{"compound": "OH-terminated α-cristobalite SiO2(101) bearing 4.9 single Si–OH groups per square nanometer", "system": "C atom (in C4H12NO3Si; bonded to 2 H, N and C; one of 2 alike) of the adsorbed product of the step O-SiH2(NEt2)* + O3 → O-SiH(NEt2)(OOOH)* (earlier: SiH2(NEt2)2 binds at O-H and loses NEt2 as HNEt2), surface coverage 0.61 nm⁻²", "method": "r2SCAN ΔSCF on r2SCAN+rVV10 geometries", "remark": "its lab check passed, but had no case like this; the product may have lower forms", "C 1s core ionization energy (relative to the vacuum level of the surface with no adsorbate, calibrated using one experimental peak) [eV]": 291.15}
{"compound": "hydroxylated monoclinic HfO2(001) surface (7.6 bridging OH/nm²)", "system": "C atom (in C4HF6; bonded to 2 C and F) of reacted hexafluorobutadiene (turned into C4HF6 (with H from the slab, on Hf and O)), surface coverage 0.95 nm⁻²", "method": "HSE06 ΔSCF on r2SCAN+rVV10 geometries", "remark": "its lab check passed, but had no case like this; other products may be lower", "C 1s core ionization energy (relative to the vacuum level of the surface with no adsorbate, calibrated using one experimental peak) [eV]": 293.35}
{"compound": "adsorbate-free β-Si3N4(0001)", "system": "C atom (in C6H17N2Si; bonded to 3 H and N; C-N 1.50 Å; one of 3 alike) of reacted SiMe2(NMe2)2 (split into C6H17N2Si (on N and Si) and H (on N)), surface coverage 0.67 nm⁻²", "method": "PBEsol ΔSCF on r2SCAN+rVV10 geometries", "remark": "its lab check passed, but had no case like this; the surface is metastable, as it has a lower form; other products may be lower", "C 1s core ionization energy (relative to the vacuum level of the surface with no adsorbate, calibrated using one experimental peak) [eV]": 291.61}
{"compound": "GaN(0001) with 75% OH and 25% H2O on the top-layer Ga sites", "system": "C atom (in C5HF6O2, which has no bond to the surface; bonded to H and 2 C) of reacted hexafluoroacetylacetone (enol) (split into C5HF6O2 (with no bond to the surface) and H (on O)), surface coverage 0.95 nm⁻²", "method": "r2SCAN ΔSCF on r2SCAN+rVV10 geometries", "remark": "its lab check passed, but had no case like this; the slab has an unscreened polarization field; the surface is metastable, as it has a lower form; the slab's own field lowers the top's lines by roughly 0.2 eV against the substrate's; other products may be lower", "C 1s core ionization energy (relative to the vacuum level of the surface with no adsorbate, calibrated using one experimental peak) [eV]": 289.45}
{"compound": "clean (-111) face of ZrO2 in the monoclinic phase", "system": "C atom (in C3H7O; bonded to 3 H and C; one of 2 alike) of reacted Ti(OiPr)4 (split into C9H21O3Ti (on O and Zr) and C3H7O (on Zr)), surface coverage 0.56 nm⁻²", "method": "r2SCAN ΔSCF on r2SCAN+rVV10 geometries", "remark": "its lab check passed, but had no case like this; other products may be lower", "C 1s core ionization energy (relative to the vacuum level of the surface with no adsorbate, calibrated using one experimental peak) [eV]": 289.45}
{"compound": "bare Cu(111) surface", "system": "C atom (in C11H10Co2O5; bonded to H, C and 2 Co) of the adsorbed product of the step CCTBA → CO* + C11H10Co2O5* (CCTBA dissociates at its Co-C bond), surface coverage 1.14 nm⁻²", "method": "PBEsol ΔSCF on r2SCAN+rVV10 geometries", "remark": "its lab check passed, but had no case like this; the product may have lower forms", "C 1s binding energy (referenced to the Fermi level, calibrated to one measured line) [eV]": 283.95}
{"compound": "bare a-Al2O3 surface", "system": "C atom (in C2H5Zn; bonded to 2 H, C and Zn) of reacted ZnEt2 (split into C2H5Zn (on O) and C2H5 (on Al)), surface coverage 0.90 nm⁻²", "method": "r2SCAN ΔSCF on r2SCAN+rVV10 geometries", "remark": "its lab check passed, but had no case like this; one small patch, and a learned potential made the glass; other products may be lower", "C 1s core ionization energy (relative to the vacuum level of the surface with no adsorbate, calibrated using one experimental peak) [eV]": 289.33}